{"formula": "TlInS", "sg": "Cmcm", "case": "-2.4% biaxial strain in the (001) plane, other dimensions held", "xc": "HSE06", "density of states within about 0.2 eV of the Fermi level [states/eV per atom]": 0.145, "energy relative to the unstrained cell [meV/atom]": 7.777, "mean in-plane stress, positive in tension [GPa]": -1.882}
{"formula": "Al-Sc-In compound AlSc₂In", "sg": "Pmmm", "xc": "MS-B86bl", "density of states within about 0.2 eV of the Fermi level [states/eV per atom]": 0.834, "mean Fermi velocity [10⁵ m/s]": 2.906}
{"formula": "Ti₂Nb₂CN₃", "sg": "Amm2", "xc": "PBEsol", "density of states within about 0.2 eV of the Fermi level [states/eV per atom]": 0.726, "shear modulus (Hill average) [GPa]": 159.7, "Young's modulus (Hill average) [GPa]": 403.7, "Poisson's ratio (Hill average)": 0.264, "longitudinal speed of sound in a polycrystal [km/s]": 8.584, "transverse speed of sound in a polycrystal [km/s]": 4.861}
{"formula": "Lu3YO", "sg": "Pm-3m", "case": "at 0.5 GPa", "xc": "PBEsol", "density of states within about 0.2 eV of the Fermi level [states/eV per atom]": 1.133}